Computed values

compound & space group & system & method & remark & result \\
\hline
TaN & P$\bar{6}$m2, no. 187 & freestanding 1.56-nm-diameter nanowire oriented along the [2$\bar{1}$$\bar{1}$0] direction, 52 atoms per repeat, as Ta26N26 & r2SCAN meta-GGA & magnetic here, unlike the bulk, perhaps spuriously & mean change in bond length after relaxation, relative to the as-cut structure -1.5 %; greatest width of the nanowire between atomic centres 14.1 angstrom \\
monoclinic ZrO$_{2}$ & P2$_{1}$/c, no. 14 & Cl substituting for O next to F substituting for O, charge -1, spin 1/2, on the O site with 3 Zr at a mean 2.09 Å and the O site with 3 Zr at a mean 2.09 Å, about C1 symmetry, nucleus: Cl with 4 Zr at 2.41 to 3.04 Å, 1 F at 2.64 Å and 3 O at 2.64 to 2.76 Å, part of the defect, 2.49 Å from the atom with the most spin & DD-PBE0 on HSE06 geometries & this charge is never the stable one; the isotropic part lacks core polarization & a$_{iso}$(³⁵Cl) -0.82 MHz; anisotropic ³⁵Cl hyperfine parameter b (A∥ = a + 2b) 0.52 MHz \\
HfZrO$_{4}$ & P$\bar{1}$, no. 2 & Cr in an interstitial position, an ordered alloy & r2SCAN meta-GGA & this charge state isn't settled & Bader charge of the Cr atom in charge state 0 0.88 e; Bader charge of the Cr atom in charge state -1 0.82 e \\
α-cristobalite SiO2(101) with 4.9 single silanols per nm² & - & band of the O-H stretch of weakly hydrogen-bonded OH bonded to Si (the lower in wavenumber of 2 such; one mode per cell) at the reacting site before the step O-H* + Hf(OEt)4 → O-Hf(OEt)3* + EtOH, 1.6 nm² cell & rev-vdW-DF2 & - & average length of the stretching bonds 0.981 angstrom \\
hydroxylated monoclinic HfO2(-111), with 2.3 terminal OH and 2.3 bridging OH per nm² & - & reaction Ni(CO)4 → Ni(CO)3* + CO (neutral ligand's displacement), 1.31 nm² cell & RPBE//r²SCAN+rVV10 & not checked against measurements & pre-reaction adsorption energy, negative when bound 0.49 eV; E$_{rxn}$ (separated products vs. separated reactants) 1.52 eV; ΔE$_{rxn}$ from the separated reactants to the separated products, at the most favourable site found 1.19 eV; ΔE$_{rxn}$ from the separated reactants to the adsorbed products, prior to desorption 1.48 eV; energy required to desorb the gaseous product 0.04 eV \\
gaseous Mo(CH3)(CO)2(NO) & - & - & ωB97X-D3(BJ) & - & net dipole moment 1.34 D \\
the reaction TiO(CH3CH(CH3)O)* → Ti(CH3CH(CH3)O)* + O* on N/Ti-terminated TiN(100) & - & - & RPBE//rev-vdW-DF2 & - & forward activation barrier from the adsorbed reactant 2.40 eV \\
(100) face of silicon, 2×1 reconstructed and covered with one hydrogen per dimer atom, after gaining 5.1 HF units per square nanometer & - & recoil ejection of H from the surface, kick along the outward normal to the H atom, which has 1 H-Si bond to the surface and is outermost, 1.18 nm² cell at 0 K & r2SCAN meta-GGA & - & length of the H-Si bond anchoring it to the surface prior to recoil 1.48 angstrom; Bader charge on the kicked H atom before the kick -0.60 e \\
H interstitial near the SiO$_{2}$/4H-SiC(11$\bar{2}$0) interface & - & 0.1 Å into the amorphous SiO2 from interface 1, bonded to 1 C at charge +1, bonded to 2 Si at charge -1 & HSE06 hybrid DFT & one site in one model; its depth differs with its charge & net spin moment, q = -1 0.00 Bohr magnetons; shortest bond length of the H atom, to Si, charge state -1 1.677 angstrom; net atomic charge on the H atom from IAO population analysis, charge state -1 -0.29 e \\
gaseous CuBr & - & name: copper monobromide & binary-encounter-Bethe (BEB) theory on G0W0 levels//ωB97X-D3(BJ) & not checked against measurements & total ionisation cross section σ$_{ion}$ for 70 eV electrons 7.50 Å²; total ionisation cross section σ$_{ion}$ for 100 eV electrons 7.62 Å²; total ionisation cross section σ$_{ion}$ for 200 eV electrons 6.74 Å²; total ionisation cross section σ$_{ion}$ for 500 eV electrons 4.51 Å²; total ionisation cross section σ$_{ion}$ for 1000 eV electrons 2.92 Å² \\
HfO$_{2}$:(Al,H) in the polar Pca2₁ phase, 6.25% cation-site Al and 3.12% anion-site H & - & stress-free, one quasi-random Hf30Al2O62H2 cell, uniform polarization reversal with the polar and spacer layers swapping roles & r²SCAN+rVV10 & - & average anion displacement relative to the cations 0.506 angstrom; path-averaged dynamical charge of the anion -1.92 e \\
exit-channel complex of the gas-phase Nb(C$_{2}$H$_{5}$)F$_{4}$ + Zn(C$_{2}$H$_{5}$)$_{2}$ → Nb(C$_{2}$H$_{5}$)$_{2}$F$_{3}$ + Zn(C$_{2}$H$_{5}$)F ligand exchange & - & singlet & r²SCAN-D4//ωB97X-D3(BJ) & not checked against measurements & enthalpy relative to the separated reactants at 298 K -35.5 kJ mol⁻¹ \\
N$_{2}$H$_{4}$ adsorbed on O-precovered Ru(10$\bar{1}$5) with 8.9 O atoms per nm² & - & 1.35 nm² cell & r²SCAN+rVV10//rev-vdW-DF2 & the same calculation in rev-vdW-DF2 missed its lab check on clean surfaces; the layer rearranges into a higher form than its reference, and a lower one may exist; the search may have missed a lower arrangement of the layer & ΔE$_{ads}$ (negative for stable adsorption) -2.40 eV; change in adsorbate binding energy from the clean surface (positive = weakened, negative = strengthened) -0.16 eV \\
zinc and molybdenum co-doped ZrO$_{2}$, antipolar orthorhombic phase (Pbca), at 6.25% and 6.25% of cation sites, respectively & - & stress-free, one quasi-random Zr28Zn2Mo2O64 cell & r2SCAN meta-GGA & not checked against measurements & ΔE vs. Pca2_1 1.6 meV per formula unit \\
activated complex in the gas-phase protolytic reaction between CrO$_{2}$Cl$_{2}$ and HI that yields CrO$_{2}$ClI and HCl & - & singlet path & ωB97X-D3(BJ) & - & absolute frequency of the imaginary mode 639 cm-1; net charge of the first reactant fragment from Hirshfeld population analysis -0.16 e \\
In-Zn-O in the amorphous phase (In:Zn at. ratio 5:1) & - & In atom (bonded to 6 O; 2.65 Å from the defect) (the higher in coupling of 2 such) at interstitial H (charge -1; as a hydroxyl; nearest metals Zn at 2.4 Å, In at 2.6 Å, In at 2.6 Å, In at 2.7 Å and In at 2.9 Å) & HSE06 on r²SCAN geometries & such values missed their lab check, which had only other elements; a learned potential made the glass; metals trap two of the electrons, and in HSE06 such forms are almost never as stable as charge +1; includes a lasting rearrangement of the glass & ¹¹⁵In NMR quadrupolar coupling parameter C_Q 169 MHz \\
LaF$_{3}$(0001) facet & - & ligand transfer F* + Al(CH3)2(OCH3) → OCH3* + AlF(CH3)2, which hands OCH3 to a top La atom (originally bonded to 9 F), 1.33 nm² cell & HSE06-D3(BJ)//r²SCAN+rVV10 & not checked against measurements & binding energy of the reactant on the surface before reaction (negative if bound) -2.34 eV \\
Cr at the coincidence interface of Rh(111) with O-terminated α-quartz SiO2(0001) & - & substituting for Rh 1.4 Å from the interface plane, towards the SiO2, one solute atom per 0.81 nm², matched at 13:4 surface cells, rotated by 13.9°, SiO2 strained by -1.5% and -1.5% & r2SCAN meta-GGA & not checked against measurements; an idealized interface, with no sites tried inside the SiO2 & segregation energy from substitutional solution in bulk rhodium (negative when the solute is bound) -2.22 eV \\
Ti(CH$_{3}$)Cl(ads) → Ti(CH$_{3}$)(ads) + Cl(ads) on C54-TiSi$_{2}$(131) (Si/Ti termination, a < b < c) & - & - & harmonic transition-state theory on optB88-vdW//rev-vdW-DF2 & the same calculation in rev-vdW-DF2 missed its lab check on barriers & log10 k$_{fwd}$ (s⁻¹) at 200 °C -0.7; log10 k$_{fwd}$ (s⁻¹) at 300 °C 1.7; log10 k$_{fwd}$ (s⁻¹) at 400 °C 3.4; log10 of the reverse reaction rate per site in s⁻¹ at unit coverages and 300 °C 9.8 \\
AuAl2 & Fm-3m & free-standing 0.5 nm thick (100) film, 3 atomic layers, both faces Al-terminated, 300 K, current along [011] & PBEsol on rescaled r²SCAN geometries & not checked against measurements & ballistic conductance per width G/W at -0.2 eV relative to the Fermi level 5.75 G₀/nm; ballistic conductance per width G/W at -0.1 eV relative to the Fermi level 6.35 G₀/nm; ballistic conductance per width G/W at +0.1 eV relative to the Fermi level 7.40 G₀/nm; ballistic conductance per width G/W at +0.2 eV relative to the Fermi level 7.12 G₀/nm \\
rocksalt PbSe & Fm$\bar{3}$m, no. 225 & P substituting for Se, in the growth that favours it most, with chemical potentials relative to the elements of -0.04 eV for P and -1.31 eV for Se & r²SCAN+rVV10 with HSE06 band edges & not checked against measurements & E$_{f}$(q = -1, E$_{F}$ = E$_{VBM}$) 0.61 eV; formation energy with the Fermi level at midgap 0.25 eV \\
Co & Fm$\bar{3}$m, no. 225 & ledge along [010] on the (100)-oriented surface, unreconstructed, one layer high, from the vicinal (401) surface with terraces 6.9 Å wide, for the Co atom with 9 neighbours within 2.94 Å & GGA-PBEsol & - & outward relaxation perpendicular to the vicinal surface relative to the bulk-terminated position 0.01 angstrom; mean bond-length relaxation (d − d$_{bulk}$)/d$_{bulk}$ -0.5 %; centroid of the occupied d-projected DOS with respect to E$_{F}$ -2.10 eV; magnetic moment on the atom 1.75 Bohr magnetons \\
inverse spinel Zn$_{2}$SnO$_{4}$ & P4$_{1}$22, no. 91 & Ir substituting for Zn, on the 4a site with 6 O neighbours at a mean 2.13 Å & DD-RSH-CAM & spin-orbit coupling matters here, and is left out; less sure for a partly filled d or f shell; the host's gap may be too wide & (3+/2+) charge transition level above the VBM 1.16 eV; (3+/2+) charge transition level below the CBM 3.62 eV; (2+/+) charge transition level above the VBM 2.36 eV; (2+/+) charge transition level below the CBM 2.41 eV \\
Rh & Fm-3m & cleavage through a sheet of Zn on Rh sites in the (111) plane, 4.0 Zn per nm² or 1 per 4 primitive cells of the plane, neutral cell, cut between atomic planes 2.19 Å apart & r²SCAN+rVV10 on r²SCAN geometries & not checked against measurements; r2SCAN probably overstates the clean faces' magnetism & relaxed cleavage energy (sum over both faces) 5.06 J m-2 \\